First-principles data

When Mn2FeGe in F-43m is calculated with DFT-HSE06 (remark: doubtful; without LO-TO splitting), the top optical phonon is 213 cm-1.
When Si3C2 in Cm (biaxial ε∥ = -1.6%, (001) plane) is calculated with PET-OMAD-S (machine-learned potential) (remark: without LO-TO splitting), the top optical phonon is 994 cm-1.
When Li2NaInCl6 in R3 (-1.6% biaxial strain in the (10-10) plane) is calculated with DFT-HSE06 (remark: without LO-TO splitting), the top optical phonon is 283 cm-1.
When YScZn6 in P4/mmm is calculated with DFT-PBEsol (remark: without LO-TO splitting), the top optical phonon is 262 cm-1.